{"compound": "gaseous BCl3(NCMe)", "system": "name: (acetonitrile)trichloroboron", "method": "G0W0@ωB97X-D3(BJ)//ωB97X-D3(BJ)", "E_B of occupied level 7 (numbered from the HOMO, degenerate levels grouped) [eV]": 15.3, "E_B of occupied level 8 (numbered from the HOMO, degenerate levels grouped) [eV]": 17.9, "E_B of occupied level 9 (numbered from the HOMO, degenerate levels grouped) [eV]": 18.7}
{"compound": "a free-standing (001) film of 6 cation layers cut from tetragonal (P42/nmc) ZrO2", "system": "indexed on a 3.6 × 3.6 × 5.2 Å cell, with 1 NH3 taken up on each face per 26 Å² cell", "method": "LDA on r2SCAN+rVV10 geometries", "remark": "not checked against measurements; the film left that phase as it relaxed, and what it became depends on the search", "slab energy in excess of the bulk crystal and free NH3 at 0 K, divided by the total area of both surfaces [J/m²]": 0.586}
{"compound": "non-crystalline In-Ga oxide of metal composition In:Ga = 3:1", "system": "O atom (bonded to 2 In and 2 Ga; 3.62 Å from the defect) at an O vacancy holding one H (charge +1; as H on metal; the missing O was bonded to 4 In; nearest metals In at 1.9 Å, In at 2.3 Å, In at 2.6 Å, In at 2.8 Å and In at 3.3 Å)", "method": "r²SCAN", "remark": "such values missed their lab check; a learned potential made the glass", "¹⁷O C_Q [MHz]": -2.26, "quadrupole asymmetry parameter η": 0.43}
{"compound": "reaction Si3H8* → SiH3SiH2* + SiH3* on Si-terminated MnP-type RhSi(011) (axes b < a < c) precovered with 10.1 F per nm²", "system": "1.58 nm² cell", "method": "optB88-vdW//rev-vdW-DF2", "remark": "the same calculation in rev-vdW-DF2 missed its lab check on clean surfaces' barriers; the surface itself rearranges; the layer rearranges into a lower form than its reference; the layer has a lower arrangement that the search missed; counts from the reactant's rearranged layer; the top may be too high, as its layer is in a higher form than the reactant's; may include a further rebuilding of the surface; only an estimate, as no saddle converged", "activation barrier relative to the adsorbed reactant [eV]": 1.62}
{"compound": "Al(CH3)2Cl2 on the Al-terminated (100) surface of NiAl", "method": "RPBE//rev-vdW-DF2", "remark": "the same calculation in rev-vdW-DF2 missed its lab check; some starts fell apart, so it may be short-lived", "formation energy referenced to solid Al and gas-phase CH4, HCl and H2 [eV]": -2.19}
{"compound": "β-Si3N4", "system": "Hg atom occupying a Si lattice site, charge -1, spin 1/2, about Cs symmetry, nucleus: Si with 4 N at 1.69 to 1.73 Å, 1.69 Å from the atom with the most spin", "method": "r2SCAN on HSE06 geometries", "Voronoi spin population of the atom [electrons]": 0.004}
{"compound": "P21/c HfO2 with 6.25% of the cations replaced by Sr and 12.5% by Nb", "system": "stress-free, one quasi-random Hf26Nb4Sr2O64 cell", "method": "r²SCAN", "remark": "not checked against measurements", "total energy difference with respect to the polar Pca2_1 polymorph [meV per formula unit]": -69.5}
{"compound": "initially adsorbate-free Al(110) slab with Br added at an areal density of 4.4 nm⁻²", "system": "recoil ejection of AlBr from the surface, kick along the outward normal to the group AlBr as a whole with ligands that it shared with its neighbours, which has 7 Al-Al and 1 Br-Al bonds to the surface and whose Al lies 2.40 Å below the highest atom, 0.90 nm² cell at 0 K", "method": "r2SCAN molecular dynamics", "remark": "this method missed its lab check on differences between elements' cohesive energies; the threshold for a recoil of one of its atoms alone could be quite different", "E_th for recoil ejection [eV]": 2.82, "recoil threshold energy normalised by the frozen-atom removal energy": 1.06}
{"compound": "additional zinc atom in the amorphous Si2N2O matrix", "system": "charge 0, mean over cells", "method": "r²SCAN", "remark": "not checked against measurements; a learned potential made the glass; the guest binds to a flaw of the glass in some cells; the glass settles at the lowest site, which raises the barrier", "barrier to diffuse 10 Å from its lowest-energy site [eV]": 2.95}
{"compound": "the aqueous reaction CH3C(O)OOH + SiH3(NH2) → CH3COOH + SiH2(OH)(NH2)", "system": "undissociated molecules at 1 mol/L in pure water, no explicit solvent", "method": "PBE0-D3(BJ)/SMD//B3LYP-D4", "remark": "checked against only a few measurements", "Gibbs free energy change for the reaction at 25 °C [kJ/mol]": -433.8}
{"compound": "α-cristobalite SiO2(101) with 4.9 single silanols per nm²", "system": "gain peak (mostly the O-H stretch of OH bonded to Si; the higher in wavenumber of 2 such) in the infrared difference spectrum (after less before, reacting groups only, field normal to the surface, 20 cm-1 line width) of the step O-HfCl3* + Me2NNH2 → O-HfCl2(NHNMe2)* + HCl (earlier: HfCl4 binds at O-H and loses Cl as HCl), 1.6 nm² cell", "method": "r2SCAN+rVV10", "remark": "not checked against measurements; the product may have lower forms", "gain in integrated IR intensity per cell, taken as that of one line of matching height [km/mol]": 41}
{"compound": "magnesium–nitrogen-vacancy complex, with magnesium on the boron sublattice, in a free-standing hexagonal BN monolayer", "method": "dielectric-dependent range-separated hybrid r2SCAN", "charge state with the lowest formation energy at midgap E_F [e]": 0.00, "largest stable q (signed) [e]": 1, "most negative stable charge state [e]": -1}
{"compound": "6-layer WSe2 slab with layer sequence AbA, CaC, BcB, CaC, AbA, BcB, listed from the bottom", "system": "sites lettered from the bottom, anions in capitals", "method": "HSE06-D3(BJ) on r2SCAN+rVV10 geometries", "remark": "not checked against measurements", "electrostatic potential step Δφ across the slab (vacuum above minus below) [mV]": -46.6, "perpendicular 2D polarization P_⊥ (positive from bottom to top) [pC/m]": -0.413}
{"compound": "the reaction cyclo[C(CHO)CHCHCHCH]* + O* → cyclo[C(CO)CHCHCHCH]* + OH* on Ir(100)", "method": "rev-vdW-DF2", "remark": "this method missed its lab check", "barrier height from the separately adsorbed reactants [eV]": 0.71}
{"compound": "Zr at the coincidence interface of Rh(111) with N-terminated TiN(111)", "system": "one solute atom per 1.00 nm², matched at 16:13 surface cells, rotated by 13.9°, TiN strained by -0.4% and -0.4%", "method": "r²SCAN", "remark": "not checked against measurements; an idealized interface, with no sites tried inside the TiN", "E_seg,min (from a bulk Rh substitutional site, negative if bound) [eV]": -1.62}
{"compound": "pristine Pt(111)", "system": "ordered monolayer of the thiol C10H5F17S (R-SH → RS* + ½ H2, R = 1H,1H,2H,2H-perfluorodecyl), 3.75 molecules per nm², 1 per cell", "method": "BEEF-vdW on rev-vdW-DF2 geometries", "remark": "not checked against measurements", "average reaction energy per adsorbate (uncoated surface and gas as reference, negative = favourable) [eV]": -1.90, "φ (uncoated substrate) [eV]": 5.91}
{"compound": "bare anatase TiO2(101)", "system": "Si atom (in Cl3Si; bonded to 3 Cl, and to O of the surface) of reacted SiCl4 (split into Cl3Si (on O and Ti) and Cl (on Ti)), coverage 0.86 per nm²", "method": "PBEsol ΔSCF on r2SCAN+rVV10 geometries", "remark": "not checked against measurements; other products may be lower", "Si 2p3/2 CLS relative to Si coordinated to 4 Cl in an isolated SiCl4 molecule [eV]": -1.42}
{"compound": "amorphous InGaZnO4 with 6.9 OH per nm²", "system": "surface Ga atom (bonded to 5 O; 4.4 Å below the adsorbate-free surface's top heavy atom) beside intact adsorbed Pt(MeCp)Me3, coverage 0.86 per nm²", "method": "HSE06 ΔSCF on r2SCAN+rVV10 geometries", "remark": "its lab check passed, but had no case like this; one small patch, and a learned potential made the glass; the surface is metastable, as it has a lower form; partly dissociated, with a bond stretched by over 18%; a bond of the surface opens", "XPS chemical shift of Ga 2p3/2 from the substrate component [eV]": 0.35}
{"compound": "amorphous mixed oxide of indium, gallium and zinc in the atomic proportions 1:4:1", "system": "Ga atom (bonded to 4 O; 3.90 Å from the defect) at interstitial H (charge -1; as a hydroxyl; nearest metals Ga at 2.5 Å, Ga at 2.6 Å, In at 2.8 Å, Ga at 2.8 Å and Ga at 3.6 Å)", "method": "HSE06 on r2SCAN geometries", "remark": "such values missed their lab check; a learned potential made the glass; metals trap two of the electrons, and in HSE06 such forms are almost never as stable as charge +1", "⁷¹Ga NMR quadrupolar coupling parameter C_Q [MHz]": 20.8}
{"compound": "clean hexagonal La2O3(0001) surface after substitution of 3.3 O nm⁻² by 2 Cl each", "system": "1.20 nm² cell", "method": "r2SCAN+rVV10", "remark": "a rebuilt layer, which a real surface needn't reach", "number of severed backbonds in the slab cell": 22}
{"compound": "bare bixbyite In2O3(111)", "system": "C atom (bonded to H and 2 C; one of 5 alike) of intact adsorbed aniline, coverage 0.56 per nm²", "method": "HSE06 ΔSCF on r2SCAN+rVV10 geometries", "C 1s BE (vs. E_vac of the adsorbate-free surface, one-point calibration to experiment) [eV]": 290.41}
{"compound": "the reaction CHC(C)NCCHN* → CHC(C)N* + CCHN* on Co/Si-terminated CoSi2(110)", "method": "optB88-vdW//rev-vdW-DF2", "remark": "not checked against measurements", "reaction energy relative to isolated adsorbed species, without coadsorbate interactions [eV]": -1.17}
{"compound": "reaction Al(C2H5)3(g) + 1/4 [CuCl]4(g) → Cu(s) + Al(C2H5)2Cl(g) + 1/2 C2H4(g) + 1/2 C2H6(g)", "method": "CCSD(T) with measured sublimation enthalpies", "ΔH_r at 298 K [eV]": -0.97}
{"compound": "additional yttrium atom in the amorphous ZrO2 matrix", "system": "charge +3, mean over cells", "method": "r²SCAN", "remark": "a learned potential made the glass", "Bader charge of Y at the transition state of migration [e]": 2.19, "transition-state total magnetic moment for migration [μB]": 0.0, "shortest interatomic distance to Y at the migration transition state [angstrom]": 2.10, "host strain energy at the saddle point of the hop [eV]": 7.13}